Computed values

| Compound | Theory | Remark | Result |
|---|---|---|---|
| SiHSiH on Ir(100) | optB88-vdW//rev-vdW-DF2 | the same calculation in rev-vdW-DF2 missed its lab check; some starts fell apart, so it may be short-lived | formation energy (against SiH4(g) and H2(g)) -3.31 eV |
| CHCHCHCHCHCH on Pt(111) | rev-vdW-DF2 | this method missed its lab check | formation energy (against CH4(g) and H2(g)) 5.30 eV |